Computed values

Compound & Case & Method & Remark & Result \\
\hline
non-crystalline In–Ga–Zn oxide with [In]:[Ga]:[Zn] = 2:2:1 & O atom (neighbours Ga at 1.83 Å (which has 4 O), Zn at 1.92 Å (4 O), In at 2.07 Å (5 O)), quenched structure 7, no defects, broadening of 1 eV, energy axis shifted so the ZnO peak matches experiment & r2SCAN with a full core hole & not checked against measurements; a learned potential made the glass & peak cross-section of the O K-edge absorption (1st of 2 peaks) 1.05 Mb; peak cross-section of the O K-edge absorption (2nd of 2 peaks) 0.48 Mb \\
amorphous In-Zn oxide (In:Zn = 2:1) & O atom (bonded to 3 In; to 4 In without the defect; 2.29 Å from the defect) at an O vacancy holding two H (charge 0; as two H on metals; the missing O was bonded to 3 In and 1 Zn; nearest metals In at 2.0 Å, In at 2.1 Å, In at 2.4 Å, Zn at 2.7 Å and In at 3.3 Å) & r2SCAN & not checked against measurements; a learned potential made the glass; with the core hole its sign may differ & initial-state O 1s binding-energy shift (relative to its element's mean in the defect-free film) -0.48 eV; initial-state O 1s binding-energy shift (relative to the same atom without the defect) -0.39 eV \\
Nb4 cluster on Mo(110) & no reaction with the surface & PBEsol & the same calculation in r2SCAN+rVV10 missed its lab check & energy of the heaped or upright form less the flat-lying form 2.72 eV \\
amorphous Ga-Zn oxide (Ga:Zn = 1:5) & Zn atom (bonded to 4 O; 3.73 Å from the defect) at an O vacancy (charge 0; the missing O was bonded to 4 Zn; nearest metals Zn at 1.6 Å, Zn at 1.7 Å, Zn at 1.7 Å, Zn at 2.0 Å and Zn at 3.1 Å) & r2SCAN & not checked against measurements; a learned potential made the glass; with the core hole its sign may differ & initial-state Zn 1s binding-energy shift (relative to its element's mean in the defect-free film) 0.06 eV; initial-state Zn 1s binding-energy shift (relative to the same atom without the defect) 0.03 eV \\